Computed values

When the gas-phase oxidative addition Ru(C2H5)Cp(CO) + CH3OH → RuH(C2H5)(CH3O)Cp(CO) is calculated with transition-state theory with Eckart tunneling on PW6B95-D3(BJ)//ωB97X-D3(BJ) (remark: the same calculation in ωB97M-V missed its lab check on rates; may be far slower at low pressure), the log10 of the high-pressure-limit rate constant (cm³ molecule⁻¹ s⁻¹) at 100 °C is -28.5, the log10 of the high-pressure-limit rate constant (cm³ molecule⁻¹ s⁻¹) at 200 °C is -25.6, the log10 of the high-pressure-limit rate constant (cm³ molecule⁻¹ s⁻¹) at 300 °C is -23.7 and the log10 of the high-pressure-limit rate constant (cm³ molecule⁻¹ s⁻¹) at 400 °C is -22.3.
When the gas-phase reaction Ru(C4H6)(CO)3 → Ru(CO)3 + butadiene (C4H6: butadiene) is calculated with a collision-limit estimate on ωB97M-V//PBE0-D3(BJ) (remark: not checked against measurements), the upper bound on log10(k∞/s⁻¹) at 200 °C is -9.7, the upper bound on log10(k∞/s⁻¹) at 300 °C is -4.4 and the upper bound on log10(k∞/s⁻¹) at 400 °C is -0.7.
We ran PBEsol (partly with r2SCAN force constants) + T-matrix and Boltzmann transport on Si substituting for Ga (SiGa) in rhombohedral ZnInGaO$_{4}$ (space group R3m) (ordered model, q = +1, n$_{def}$ = 1×10²⁰ cm⁻³, without phonon-carrier scattering) (remark: the same calculation in r2SCAN missed its lab check on dopants that give free carriers; the defect's scattering is probably a little low; the real, disordered material conducts heat much less well) and found that its average phonon-defect scattering rate at 0.5 THz is 0.0052 ns⁻¹, its average phonon-defect scattering rate at 1 THz is 0.077 ns⁻¹, its average phonon-defect scattering rate at 1.5 THz is 0.40 ns⁻¹, its average phonon-defect scattering rate at 2 THz is 1.6 ns⁻¹, its average phonon-defect scattering rate at 3 THz is 19 ns⁻¹ and its average phonon-defect scattering rate at 4 THz is 16 ns⁻¹.
When an intermediate complex in the ligand exchange TaF$_{5}$ + BH$_{3}$ → TaHF$_{4}$ + BH$_{2}$F in the gas phase (S = 0, new bonds formed and old bonds not yet broken) is calculated with PBE0-D3(BJ)//ωB97X-D3(BJ) (remark: not checked against measurements), the relative enthalpy at 298 K (vs. separated reactants) is -61.5 kJ/mol.
We ran DD-PBE0 on HSE06 geometries on B substituting for Hf (BHf) in monoclinic HfO$_{2}$ (space group P2$_{1}$/c) (charge 0, spin 1/2, about C1 symmetry, nucleus: Hf with 7 O at 2.02 to 2.35 Å, 2.11 Å from the atom with the most spin) and found that its local spin population from Voronoi analysis is -0.014 electrons.
When (In, Li) co-doped anatase TiO$_{2}$ (1 In_Ti + 1 Li_i in 8 f.u.) (most stable ordering identified (Cm), optimized at zero stress) is calculated with GGA-PBEsol (remark: not checked against measurements), the theoretical bandgap is 1.99 eV.
When CH$_{3}$Cl adsorbed on Si-terminated t-WSi$_{2}$(112) is calculated with detailed balance with unit sticking on rev-vdW-DF2 (remark: this method missed its lab check on binding energies), the log10 k$_{des}$ (s⁻¹) at 200 °C is 11.1, the log10 k$_{des}$ (s⁻¹) at 300 °C is 11.5 and the log10 k$_{des}$ (s⁻¹) at 400 °C is 11.8.
We ran PBE0-D3(BJ)//ωB97X-D3(BJ) on gaseous Ru(NMe2)2⁻ (quartet, anion of: bis(dimethylamido)ruthenium) (remark: a ground state's spin is unsure) and found that its doublet-state electronic energy with respect to the quartet state is 0.07 eV.
We ran r2SCAN+rVV10 on one Ne atom in Si$_{4}$O$_{5}$N$_{2}$ (amorphous) (in the ring of 7 Si, 3 N and 4 O forming one cell's limiting constriction, whose centre lies 2.17 Å from the nearest atom of the undistorted network, shortest contact 2.34 Å for Ne···O) (remark: not checked against measurements; a learned potential made the glass; the top is approximate, as no saddle converged) and found that its permeation barrier (highest point on the lowest-barrier path through the glass, relative to the free gas) is 0.74 eV, its E$_{TS}$ − E$_{min}$ for diffusion (TS: highest point of the easiest path through the glass, min: lowest-energy site) is 0.90 eV and its ΔZPE (permeation barrier) is 0.03 eV.
When planar-constrained hexagonal h-GaN with 16.7% of the cations replaced by Lu (epitaxially strained to the (0001) plane of the wurtzite phase at -3% biaxial strain, single Ga$_{40}$Lu$_{8}$N$_{48}$ SQS) is calculated with r2SCAN+rVV10 (remark: not checked against measurements), the a-axis lattice constant is 3.167 Å and the cell parameter c is 5.822 Å.
When an In atom (bonded to 5 O at 2.04 to 2.35 Å) in a-In$_{2}$O$_{3}$ (defect-free quenched configuration #1) is calculated with r2SCAN with semicore states (remark: such values missed their lab check, which had only other elements; a learned potential made the glass), the indium-115 quadrupolar coupling C_Q is 333 MHz.
When hydroxyl-covered hexagonal La$_{2}$O$_{3}$(0001) bearing 10.0 OH groups per square nanometer is calculated with PBEsol ΔSCF on r2SCAN+rVV10 geometries (remark: its lab check passed, but had no case like this; one of several forms of this termination; the surface is metastable, as it has a lower form; the substrate's O line converged slowly), the O 1s core-level binding energy of an interior atom about 6 Å below the surface (relative to vacuum, calibrated against one experimental peak) is 532.34 eV.
We ran rev-vdW-DF2//r2SCAN+rVV10 on the reaction [C4H10O3P]* + Mo(PhEt)2 → [C4H10O3P]Mo(PhEt)* + PhEt (Mo(PhEt)2 = bis(ethylbenzene)molybdenum) at a full inhibitor layer of butylphosphonic acid (bound by BuPO3H2 + OH* → PC4H10O3* + H2O; 5.4 per nm²), less one molecule per cell, on a-Al$_{2}$O$_{3}$ (7.2 OH/nm²) (A = 1.11 nm² per cell) (remark: not checked against measurements; one patch of a glass that a learned potential made; the reference layer relaxed to a lower form; the separated products may be too high; the slab has a lower form) and found that its E(separated products) − E(separated reactants) is 2.25 eV.
When the gas-phase reaction GaH2(NiPr2) → GaH3 + iPrN=CMe2 is calculated with CCSD(T)//PBE0-D3(BJ) (remark: not checked against measurements), the 298 K reaction enthalpy is 124.4 kJ/mol.
When a H–Pt defect pair (H$_{i}$–Pt$_{Si}$) in diamond cubic Si (net magnetization 0 μB (q = +1), 1 μB (q = 0)) is calculated with HISS (remark: one vibration describes it poorly; such barriers missed their lab check, and real ones can be far lower), the Marcus barrier for electron capture in charge state +1 is 0.76 eV.
When the gas-phase dissociation BCpCl2⁺ → BCl2 + Cp⁺ is calculated with ωB97M-V//ωB97X-D3(BJ) (remark: not checked against measurements), the dissociation energy at 0 K is 3.66 eV.
When an O atom (in C2H7HfO3Zn; bonded to H, Hf and Zn) of the adsorbed product of the step Hf-O-H* + ZnEt2 → Hf-O-ZnEt* + C2H6 (earlier: HfCl4 binds at O-H and loses Cl as HCl, then H2O replaces the grafted group's Cl with OH, releasing HCl (three times)) on low-cristobalite SiO$_{2}$ (101) facet terminated by single silanols at 4.9/nm² (surface coverage 0.61 nm⁻²) is calculated with HSE06 ΔSCF on r2SCAN+rVV10 geometries (remark: its lab check passed, but had no case like this; the product may have lower forms), the oxygen 1s ionisation energy referred to the adsorbate-free surface's vacuum level after calibration against a single measured line is 537.90 eV and the O 1s relative binding energy (substrate line set to zero) is -0.05 eV.
We ran RPBE//rev-vdW-DF2 on the cleavage reaction C$_{2}$H$_{2}$(a) → 2 CH(a) on the CO-covered Rh(111) facet (6.0 CO per square nanometre) (in-plane cell area 1.01 nm²) (remark: any barrier to entering the layer is left out) and found that its E$_{a}$,app (from the gas-phase reactant) is -1.24 eV.
We ran harmonic transition-state theory on rev-vdW-DF2 on MoF$_{6}$(a) + SiH$_{3}$(a) → MoF$_{5}$(a) + SiH$_{3}$F(a) on a Mo(321) surface (remark: this method missed its lab check on barriers; only an estimate, as no saddle converged; a reactant or product has no intact minimum) and found that its log10 of the backward rate constant in site⁻¹ s⁻¹ at 300 °C and unit coverages is -4.6.
We ran r²SCAN on Ta migration by the interstitial mechanism in CoSi2 (space group Fm-3m) and found that its Bader charge of Ta in the lowest-energy configuration is 1.10 e, its local magnetic moment on Ta in the most stable configuration is 0.0 Bohr magnetons, its defect-induced volume change upon relaxation, lowest-energy state is 17.2 Å³, its shortest Ta–Si interatomic distance in the most stable configuration is 2.52 Å and its shortest Ta–Co interatomic distance in the most stable configuration is 2.63 Å.
We ran PBE0-D3(BJ)//ωB97X-D3(BJ) on the gas-phase dissociative electron attachment e⁻ + VO(OiPr)3 → VO(OiPr)2 + OiPr⁻ (remark: not checked against measurements) and found that its 0 K thermochemical threshold energy is 1.95 eV.
We ran r2SCAN+rVV10 on a single Au atom adsorbed on monolayer 1T-HfS$_{2}$ (non-reacted adsorption configuration) (remark: this method missed its lab check; rests on an intact structure that is metastable against reacting with the surface) and found that its E$_{bind}$ vs. free atom (> 0 if bound) is 1.24 eV.
We ran PBEsol + Boltzmann transport with electron-phonon scattering on B2 YRh (space group Pm-3m) (remark: the same calculation in r2SCAN missed its lab check; may not be converged) and found that its phonon contribution to the electrical resistivity at 295 K is 6.64 uOhm cm and its electron mean free path λ at 295 K, from the ρλ product and the phonon-limited resistivity is 22.0 nm.
We ran transition-state theory on optB88-vdW//r2SCAN+rVV10 (no better than guessing on published processes) on the initial uptake of HfCl4 after the inhibitor (dimethylamino)trimethylsilane (100 Pa; a full layer wherever it stays) on W(110) (bare) against a-Si$_{3}$N$_{4}$ terminated by NH$_{2}$ at 4.3 per nm² and NH at 4.3 per nm² (at 10 Pa precursor) (remark: r2SCAN+rVV10 missed its lab check on sticking probabilities; first steps on ideal surfaces, not a film's selectivity; one patch of a glass that a learned potential made; the limits are for a further step that takes 1 s or no time; the slab has a lower form; this approach missed its lab check on selectivity; uptake on Si3N4 may be too high; uptake on W(110) is rough) and found that its log10 uptake-rate ratio, W(110) over Si$_{3}$N$_{4}$, at 350 °C (lower bound) is -6.6 and its upper limit of log10(R_W(110)/R_Si$_{3}$N$_{4}$) for uptake at 350 °C is -5.3.